1. gaseous TiCl3(NC4H8), name: trichloro(pyrrolidino)titanium: binary-encounter-Bethe (BEB) theory on G0W0 levels//ωB97X-D3(BJ) (remark: not checked against measurements) electron-impact ionization rate coefficient (Maxwellian electrons, kT = 2 eV) 5.1e-16 m³/s, electron-impact ionization rate coefficient (Maxwellian electrons, kT = 3 eV) 4.8e-15 m³/s, electron-impact ionization rate coefficient (Maxwellian electrons, kT = 5 eV) 3.4e-14 m³/s, electron-impact ionization rate coefficient (Maxwellian electrons, kT = 10 eV) 1.8e-13 m³/s
2. gaseous ZrCl(OMe)3, name: chlorotrimethoxozirconium: binary-encounter-Bethe (BEB) theory on G0W0 levels//ωB97X-D3(BJ) (remark: not checked against measurements) electron-impact ionization rate coefficient (Maxwellian electrons, kT = 2 eV) 4.5e-16 m³/s, electron-impact ionization rate coefficient (Maxwellian electrons, kT = 3 eV) 4.1e-15 m³/s, electron-impact ionization rate coefficient (Maxwellian electrons, kT = 5 eV) 2.8e-14 m³/s, electron-impact ionization rate coefficient (Maxwellian electrons, kT = 10 eV) 1.5e-13 m³/s
3. gaseous Al(NEt2)2, name: bis(diethylamido)aluminium: binary-encounter-Bethe (BEB) theory on G0W0 levels//ωB97X-D3(BJ) (remark: not checked against measurements) electron-impact ionization rate coefficient (Maxwellian electrons, kT = 2 eV) 1.4e-15 m³/s, electron-impact ionization rate coefficient (Maxwellian electrons, kT = 3 eV) 8.9e-15 m³/s, electron-impact ionization rate coefficient (Maxwellian electrons, kT = 5 eV) 5e-14 m³/s, electron-impact ionization rate coefficient (Maxwellian electrons, kT = 10 eV) 2.4e-13 m³/s
4. gaseous ZnMe(OCH2CF3), name: methyl(2,2,2-trifluoroethoxo)zinc: binary-encounter-Bethe (BEB) theory on G0W0 levels//ωB97X-D3(BJ) (remark: not checked against measurements) electron-impact ionization rate coefficient (Maxwellian electrons, kT = 2 eV) 1.8e-16 m³/s, electron-impact ionization rate coefficient (Maxwellian electrons, kT = 3 eV) 1.7e-15 m³/s, electron-impact ionization rate coefficient (Maxwellian electrons, kT = 5 eV) 1.3e-14 m³/s, electron-impact ionization rate coefficient (Maxwellian electrons, kT = 10 eV) 7.9e-14 m³/s
5. gaseous Mo(NtBu)(NMe2), name: (tert-butylimido)(dimethylamido)molybdenum: binary-encounter-Bethe (BEB) theory on G0W0 levels//ωB97X-D3(BJ) (remark: not checked against measurements) electron-impact ionization rate coefficient (Maxwellian electrons, kT = 2 eV) 1.6e-15 m³/s, electron-impact ionization rate coefficient (Maxwellian electrons, kT = 3 eV) 9.6e-15 m³/s, electron-impact ionization rate coefficient (Maxwellian electrons, kT = 5 eV) 5e-14 m³/s, electron-impact ionization rate coefficient (Maxwellian electrons, kT = 10 eV) 2.3e-13 m³/s
6. gaseous Ru(dmbd)(CO)3, name: tricarbonyl(2,3-dimethylbutadiene)ruthenium: binary-encounter-Bethe (BEB) theory on G0W0 levels//ωB97X-D3(BJ) (remark: not checked against measurements) electron-impact ionization rate coefficient (Maxwellian electrons, kT = 2 eV) 1e-15 m³/s, electron-impact ionization rate coefficient (Maxwellian electrons, kT = 3 eV) 7.2e-15 m³/s, electron-impact ionization rate coefficient (Maxwellian electrons, kT = 5 eV) 4.2e-14 m³/s, electron-impact ionization rate coefficient (Maxwellian electrons, kT = 10 eV) 2.1e-13 m³/s
7. gaseous InMeI, name: iodo(methyl)indium: binary-encounter-Bethe (BEB) theory on G0W0 levels//ωB97X-D3(BJ) (remark: not checked against measurements) electron-impact ionization rate coefficient (Maxwellian electrons, kT = 2 eV) 1e-15 m³/s, electron-impact ionization rate coefficient (Maxwellian electrons, kT = 3 eV) 6.1e-15 m³/s, electron-impact ionization rate coefficient (Maxwellian electrons, kT = 5 eV) 3e-14 m³/s, electron-impact ionization rate coefficient (Maxwellian electrons, kT = 10 eV) 1.2e-13 m³/s
8. gaseous TiOCl2, name: dichlorooxotitanium: binary-encounter-Bethe (BEB) theory on G0W0 levels//ωB97X-D3(BJ) (remark: not checked against measurements) electron-impact ionization rate coefficient (Maxwellian electrons, kT = 2 eV) 1.6e-16 m³/s, electron-impact ionization rate coefficient (Maxwellian electrons, kT = 3 eV) 1.8e-15 m³/s, electron-impact ionization rate coefficient (Maxwellian electrons, kT = 5 eV) 1.4e-14 m³/s, electron-impact ionization rate coefficient (Maxwellian electrons, kT = 10 eV) 7.6e-14 m³/s
9. gaseous ZnH(iPr), name: hydrido(isopropyl)zinc: binary-encounter-Bethe (BEB) theory on G0W0 levels//ωB97X-D3(BJ) (remark: not checked against measurements) electron-impact ionization rate coefficient (Maxwellian electrons, kT = 2 eV) 3.4e-16 m³/s, electron-impact ionization rate coefficient (Maxwellian electrons, kT = 3 eV) 2.6e-15 m³/s, electron-impact ionization rate coefficient (Maxwellian electrons, kT = 5 eV) 1.7e-14 m³/s, electron-impact ionization rate coefficient (Maxwellian electrons, kT = 10 eV) 8.7e-14 m³/s
10. gaseous Cr(CO)4(NCMe), name: (acetonitrile)tetracarbonylchromium: binary-encounter-Bethe (BEB) theory on G0W0 levels//ωB97X-D3(BJ) (remark: not checked against measurements) electron-impact ionization rate coefficient (Maxwellian electrons, kT = 2 eV) 1.3e-15 m³/s, electron-impact ionization rate coefficient (Maxwellian electrons, kT = 3 eV) 6.5e-15 m³/s, electron-impact ionization rate coefficient (Maxwellian electrons, kT = 5 eV) 3.3e-14 m³/s, electron-impact ionization rate coefficient (Maxwellian electrons, kT = 10 eV) 1.6e-13 m³/s
11. gaseous ZnMe(O2CH), name: (formato)(methyl)zinc: binary-encounter-Bethe (BEB) theory on G0W0 levels//ωB97X-D3(BJ) (remark: not checked against measurements) electron-impact ionization rate coefficient (Maxwellian electrons, kT = 2 eV) 1.6e-16 m³/s, electron-impact ionization rate coefficient (Maxwellian electrons, kT = 3 eV) 1.5e-15 m³/s, electron-impact ionization rate coefficient (Maxwellian electrons, kT = 5 eV) 1.1e-14 m³/s, electron-impact ionization rate coefficient (Maxwellian electrons, kT = 10 eV) 6.3e-14 m³/s
12. gaseous Fe(CO)2(NO)2, name: dicarbonyldinitrosyliron: binary-encounter-Bethe (BEB) theory on Hartree-Fock orbitals with an ωB97M-V threshold (remark: not checked against measurements; its ionization threshold is unsure; spin-contaminated) electron-impact ionization rate coefficient (Maxwellian electrons, kT = 2 eV) 2.3e-16 m³/s, electron-impact ionization rate coefficient (Maxwellian electrons, kT = 3 eV) 1.6e-15 m³/s, electron-impact ionization rate coefficient (Maxwellian electrons, kT = 5 eV) 1.1e-14 m³/s, electron-impact ionization rate coefficient (Maxwellian electrons, kT = 10 eV) 6.2e-14 m³/s
13. gaseous Sn(NEtMe)2, name: bis(ethylmethylamido)tin: binary-encounter-Bethe (BEB) theory on G0W0 levels//ωB97X-D3(BJ) (remark: not checked against measurements) electron-impact ionization rate coefficient (Maxwellian electrons, kT = 2 eV) 1.3e-15 m³/s, electron-impact ionization rate coefficient (Maxwellian electrons, kT = 3 eV) 8.2e-15 m³/s, electron-impact ionization rate coefficient (Maxwellian electrons, kT = 5 eV) 4.5e-14 m³/s, electron-impact ionization rate coefficient (Maxwellian electrons, kT = 10 eV) 2.1e-13 m³/s